Computed values

vdW-DF3-opt2 gives Y2ScInN [P4/mmm] (remark: doubtful: it includes the strain energy of another functional's geometry) a formation energy referenced to the Pm-3m phases of Sc3InN and Y3InN of 20.44 meV atom⁻¹.